DFT results

Q: What does r2SCAN give for RhF₃ in Pnma, no. 62?
A: The mean Bader charge (Rh) is 1.73 e and the mean Bader charge (F) is -0.58 e.

Task: estimate the r2SCAN result for SrIr2GeSi in P4/nmm.
Answer: interband ε2 (0.5 eV) 48, interband ε2 (0.75 eV) 41, interband ε2 (1 eV) 37, interband ε2 (1.25 eV) 30, interband ε2 (1.5 eV) 28 and interband ε2 (2 eV) 13

Task: estimate the r2SCAN result for PmTb2HoN4 in P2/m.
Answer: nearest neighbours (Tb–N) 2.45 Å, nearest neighbours (Ho–N) 2.47 Å and nearest neighbours (Pm–N) 2.50 Å

Task: estimate the r²SCAN+U result for Mg(VO)₂(PO₄)₂ in C2/m, no. 12.
Answer: shear modulus 52.2 GPa, Young's modulus 136 GPa, Poisson ratio 0.30, density 3.30 g/cm³, hydrostatic bulk modulus 112 GPa and universal anisotropy index 2.0

Q: What does HSE06 give for C20H18N2O2S2 in P-1?
A: The theoretical band gap is 1.9 eV.

Task: estimate the r2SCAN result for Sc₂Ru₃Al₂ in C2/m, no. 12.
Answer: permittivity at 633 nm (ε1) 5.7 and permittivity at 633 nm (ε2) 26

Task: estimate the r2SCAN result for ScHf₂Pd₃ in Imma, no. 74.
Answer: colour CIELAB (L*) 73, colour CIELAB (a*) 5, colour CIELAB (b*) 21 and colour CIELAB (C*) 22

Q: What does HSE06 give for Ba2V3F10 in C2/m?
A: The sizes of the largest moments within atomic spheres (V) is 2.26 μB.

Task: estimate the r2SCAN result for Y₂Ni₄ZnGe₃ in P4̄m2, no. 115.
Answer: field gradient Vzz (Y) 2.37 ×10²¹ V/m², field gradient's asymmetry (Y) 0.64, field gradient Vzz (Zn) -1.28 ×10²¹ V/m², field gradient's asymmetry (Zn) 0.00, quadrupole coupling size (Zn) 3.77 MHz and highest NQR line (Zn) 1.13 MHz

Task: estimate the r2SCAN result for TaFe5 in F-43m.
Answer: states at the Fermi level 0.58 per eV per atom

Task: estimate the r²SCAN+rVV10 result for SbSiSe₃ in R3̄, no. 148.
Answer: bulk over shear modulus 1.96, longitudinal sound speed 3.17 km/s, transverse sound speed 1.75 km/s, mean sound speed 1.95 km/s, Debye temperature 195 K and minimum lattice thermal conductivity 0.42 W/(m K)

Task: estimate the r²SCAN+rVV10 shifted to the HSE06 gap result for CH2ClF in P21.
Answer: refractive index at long wavelengths 1.55, electronic permittivity 2.40, refractive index at 589 nm 1.56, birefringence at long wavelengths 0.150, birefringence at 589 nm 0.157 and Abbe number 65

Q: What does r²SCAN+rVV10 give for Rb₃NaU₂Se₆ in C2/m, no. 12?
A: The mean Bader charge (Rb) is 0.79 e, the mean Bader charge (Na) is 0.86 e, the mean Bader charge (U) is 1.98 e and the mean Bader charge (Se) is -1.20 e.

Task: estimate the r²SCAN+rVV10 result for BaIrAuBi₂ in P2₁/m, no. 11.
Answer: nearest neighbours (Ir–Bi) 2.68 Å, nearest neighbours (Au–Bi) 2.92 Å and nearest neighbours (Ba–Au) 3.42 Å

Task: estimate the r²SCAN+rVV10 result for CsZnAlAs₂ in Cmme, no. 67.
Answer: quadrupole coupling size (Zn) 53.8 MHz, highest NQR line (Zn) 16.1 MHz, field gradient Vzz (Al) 0.67 ×10²¹ V/m², field gradient's asymmetry (Al) 0.37, quadrupole coupling size (Al) 2.38 MHz and highest NQR line (Al) 0.696 MHz

Task: estimate the r2SCAN result for La₂Pd₃As in Fmmm, no. 69.
Answer: field gradient Vzz (As) -7.79 ×10²¹ V/m², field gradient's asymmetry (As) 0.02, quadrupole coupling size (As) 58.6 MHz and highest NQR line (As) 29.3 MHz